Calculated properties

compound & symmetry & case & method & remark & result \\
\hline
MnFe2Ni & I4/mmm & +2% equibiaxial strain in (001), other strain components zero & MEAM (force field) & - & lowest optical-branch frequency at the BZ center (negative for an imaginary mode) 158.7 cm⁻¹ \\
TiTaW2 & F-43m & - & hybrid DFT (HSE06) & - & lowest optical-branch frequency at the BZ center (negative for an imaginary mode) 144.6 cm⁻¹ \\
CaAuAgGe2 & I-4m2 & at the lattice parameters of CaAuCuGe2 & DFT (PBEsol) & - & lowest optical-branch frequency at the BZ center (negative for an imaginary mode) 54.67 cm⁻¹ \\
Pb5SSe3Te & I4mm & - & DFT (r2SCAN) & - & lowest optical-branch frequency at the BZ center (negative for an imaginary mode) -60.94 cm⁻¹ \\
MoSi2-type Au2Al & - & biaxially strained by +0.5% in the (001) plane & DFT (r2SCAN) & - & lowest optical-branch frequency at the BZ center (negative for an imaginary mode) 87.39 cm⁻¹ \\
Ag6AsPS8 & Pm & uniaxially strained by -2.4% along [100] & CHGNet 0.3.0 (machine-learned potential) & - & lowest optical-branch frequency at the BZ center (negative for an imaginary mode) 16.04 cm⁻¹ \\
Ti6PdPt & Pm-3 & +0.75% biaxial strain in the (110) plane & DFT (PBEsol) & - & lowest optical-branch frequency at the BZ center (negative for an imaginary mode) 123.4 cm⁻¹ \\
Mg2Cd4ZnSe7 & R3m & - & PET-MAD-S 1.6+D3(BJ) (machine-learned potential) & - & lowest optical-branch frequency at the BZ center (negative for an imaginary mode) 21.16 cm⁻¹; direction-averaged lattice contribution to the thermal conductivity at 300 K 5.161 W m⁻¹ K⁻¹; in-plane (⊥ c) lattice thermal conductivity at 300 K 5.543 W m⁻¹ K⁻¹; lattice thermal conductivity parallel to c (300 K) 4.398 W m⁻¹ K⁻¹; average lattice thermal conductivity of the isotopically pure crystal at 300 K 5.313 W m⁻¹ K⁻¹ \\
RbTlCuAuI4 & C2 & uniaxial strain ∥ [100]: +1%, transverse dimensions constant & DFT (PBEsol) & - & lowest optical-branch frequency at the BZ center (negative for an imaginary mode) 19.30 cm⁻¹ \\
cobalt(II) pyroarsenate (Co2As2O7) & C2/m & at 15 GPa & DFT (r2SCAN) & - & lowest optical-branch frequency at the BZ center (negative for an imaginary mode) -149.2 cm⁻¹ \\
titanium monosulphide (TiS) & P-6m2 & +2.25% shear, axes [1-100] and [0001] & DFT (LDA) & - & lowest optical-branch frequency at the BZ center (negative for an imaginary mode) 344.5 cm⁻¹ \\
AlZn3 & R-3m & biaxially strained by +1.5% in the (0001) plane & hybrid DFT (HSE06) & doubtful: differences from other cells or methods may come from unequal k-meshes, smearings or other settings & lowest optical-branch frequency at the BZ center (negative for an imaginary mode) 69.32 cm⁻¹ \\
RbKBaSrI6 & R3 & - & DFT (PBEsol) & - & lowest optical-branch frequency at the BZ center (negative for an imaginary mode) 25.64 cm⁻¹; one-third of the trace of the high-frequency dielectric tensor 3.167; orientationally averaged refractive index in the long-wavelength limit 1.780; signed birefringence (nε − nω) -0.004 \\
Ag2NaTa3O9 & P-3m1 & - & DFT (r2SCAN) & - & lowest optical-branch frequency at the BZ center (negative for an imaginary mode) -54.17 cm⁻¹; one-third of the trace of the high-frequency dielectric tensor 5.387; orientationally averaged refractive index in the long-wavelength limit 2.321; signed birefringence (nε − nω) -0.009 \\
In4GaP3As2 & Imm2 & - & PET-OMat-S (machine-learned potential) & - & lowest optical-branch frequency at the BZ center (negative for an imaginary mode) 46.26 cm⁻¹; direction-averaged lattice contribution to the thermal conductivity at 300 K 17.13 W m⁻¹ K⁻¹; average lattice thermal conductivity of the isotopically pure crystal at 300 K 17.20 W m⁻¹ K⁻¹ \\
SrScPt2Zn & I-4m2 & - & DFT (PBEsol) & - & lowest optical-branch frequency at the BZ center (negative for an imaginary mode) 85.81 cm⁻¹; e-ph resistivity at 300 K (I ∥ ab) 21.65 μΩ·cm; c-axis electron-phonon resistivity at 300 K 13.90 μΩ·cm; electron-phonon coupling strength λ 0.210; electronic mean free path ℓ at 300 K 10.88 nm \\